Computed values

Cu2MgSiTe4 (space group I-42m); DFT (r2SCAN); calculated band gap 1.02 eV
BaNi12B6 (space group R-3m), phosphorus at an interstitial site; DFT (r2SCAN) (remark: with one B atom pushed out of its site); volume that one added P atom takes up 15.5 Å³
BaSi4O9 (space group P321), interstitial F; r2SCAN, against HSE06's band edges; defect's deepest level, from the nearer band edge 1.65 eV; defect's acceptor level, above the valence-band top 1.65 eV
NiAs-type ZrTe; r2SCAN+rVV10; elongation of the equilibrium shape 1.09; flatness of the equilibrium shape 1; share of the equilibrium shape on its main form of face 60 %; mean surface energy of the equilibrium shape 1.03 J/m²; formation energy of a 5 nm particle -0.798 eV per atom; sphericity of the equilibrium shape 0.95
NaBrO2 (space group P21/c); hybrid DFT (HSE06); calculated least direct gap 3.68 eV; calculated band gap with spin-orbit coupling 3.67 eV
La6PtAg5 (space group Cmmm); DFT (r2SCAN); density 8.02 g/cm³; energy above competing phases 22 meV/atom; cohesive energy 4.05 eV/atom; states at Fermi level 0.77 per eV per atom
tephroite (Mn2SiO4), neutral vacancy on the manganese sublattice, Mn-rich chemical potentials; r2SCAN+U; formation energy 3.93 eV
Ti3Ge(1 1 0) surface (space group I-4); BEEF-vdW, on RPBE's structures; adsorption energy of O by BEEF-vdW -3.13 eV
AgCdGaTe3 (space group I-42d), (105) surface; r2SCAN+rVV10 (remark: perhaps lowered by a distortion); surface energy 0.42 J/m²
Cs4Fe2O5 (space group C2/c); r2SCAN+U; bulk modulus 35 GPa
SrSiO3 (space group Pm-3m); a search for surface states (r2SCAN); calculated reach of empty surface states into the gap 0.00 eV; calculated reach of filled surface states into the gap 0.17 eV; calculated part of the gap that surface states fill 0.17 eV
scheelite CaCrO4; DFT (r2SCAN); formation energy -2.51 eV per atom; vs measured: CaCrO4 (I41/amd): formation enthalpy = -1379 kJ/mol, or -2.382 eV/atom (298.15 K)
MnNb2Te6 (space group C2/m); r2SCAN+rVV10; volume 26.7 Å³ per atom
K7Au3O2 (space group I4/mmm); DFT (r2SCAN); bulk modulus 18 GPa
Bi4Se3S3 (space group Pmc21), (013) surface; r2SCAN+D4; surface energy 0.33 J/m²
Ac2TlGe2(1 1 0) surface (space group P4/mbm); RPBE; adsorption energy of whole N2 in RPBE -0.37 eV